{"formula": "pristine amorphous HfO2 surface", "case": "top Hf atom (originally bonded to 5 O) carrying 4 tfac (the surface has 4 H on its O atoms; tfac = trifluoroacetylacetonate), cell area 1.19 nm²", "xc": "r2SCAN+rVV10", "remark": "a state may be metastable; crowded by its periodic images; one patch of a glass that a learned potential made", "Bader charge of the Hf atom [e]": 2.80, "total Bader charge on the ligands [e]": -2.98, "distance the Hf atom is displaced outwards [Å]": 2.56, "shortest Hf–surface bond length [Å]": 2.10, "number of surface bonds retained by the Hf atom": 2}